Computed values

## monoclinic hafnium oxide (space group P21/c), H–O defect pair (H_{i}–O_{i}), charge 0, spin 1/2, about C1 symmetry, nucleus: O with 1 O at 2.02 Å, 3 Hf at 2.18 to 2.19 Å and 1 H at 2.28 Å, with the most spin
hybrid DFT (HSE06) results
remark: this charge is never the stable one
N_p↑ − N_p↓ in the atom's PAW sphere: 0.587 electrons

## beta-silicon nitride (space group P63/m), P–vacancy defect pair (P_{Si}–v_{N}), charge -3, spin 1/2, on the N site with 3 Si at a mean 1.74 Å, about Cs symmetry, nucleus: N with 3 Si at 1.72 to 1.77 Å, 3.08 Å from the atom with the most spin, mean of 2 alike
hybrid DFT (HSE06) results
remark: its atoms moved far from the named sites
N_p↑ − N_p↓ in the atom's PAW sphere: 0.021 electrons

## zincite (zinc oxide), vacancy–H defect pair (v_{Zn}–H_{i}), charge 0, spin 1/2, about C1 symmetry, nucleus: O with 4 Zn at 1.95 to 1.99 Å, 3.02 Å from the atom with the most spin
hybrid DFT (HSE06) results
N_p↑ − N_p↓ in the atom's PAW sphere: 0.032 electrons

## α-quartz silica (space group P3221), Al–Cu defect pair (Al_{Si}–Cu_{i}), charge -1, spin 1/2, about C2 symmetry, nucleus: O with 1 Si at 1.60 Å, 1 Al at 1.75 Å and 1 Cu at 2.07 Å, 2.07 Å from the atom with the most spin, mean of 2 alike
hybrid DFT (HSE06) results
remark: this charge is never the stable one
N_p↑ − N_p↓ in the atom's PAW sphere: 0.008 electrons

## alpha-alumina, Cu in an interstitial position, charge +3, spin 1, about S6 symmetry, nucleus: O with 4 Al at 1.91 to 2.12 Å and 1 Cu at 1.92 Å, 1.92 Å from the atom with the most spin, mean of 6 alike
hybrid DFT (HSE06) results
N_p↑ − N_p↓ in the atom's PAW sphere: 0.138 electrons

## IGZO (space group P2/m), W–vacancy defect pair (W_{In}–v_{Zn}), Ga and Zn ordered in rows, charge +2, spin 1/2, on the In site with 6 O at a mean 2.19 Å, about C1 symmetry, nucleus: O with 1 Ga at 1.87 Å and 1 Zn at 2.00 Å, with the most spin
hybrid DFT (HSE06) results
remark: not fully relaxed
N_p↑ − N_p↓ in the atom's PAW sphere: 0.693 electrons

## Si2N2O (space group Cmc21), O on N's site next to a vacancy of N, charge +1, spin 1/2, about C1 symmetry, nucleus: O with 2 Si at 1.62 to 1.65 Å, 3.94 Å from the atom with the most spin
hybrid DFT (HSE06) results
remark: this charge is never the stable one
N_p↑ − N_p↓ in the atom's PAW sphere: 0.012 electrons

## beta-gallium oxide, Ti–vacancy defect pair (Ti_{Ga}–v_{Ga}), charge 0, spin 1, on the Ga site with 4 O at a mean 1.84 Å and the Ga site with 4 O at a mean 1.84 Å, about C2h symmetry, nucleus: O with 4 Ga at 1.88 to 2.10 Å, 2.74 Å from the atom with the most spin, mean of 4 alike
hybrid DFT (HSE06) results
N_p↑ − N_p↓ in the atom's PAW sphere: 0.021 electrons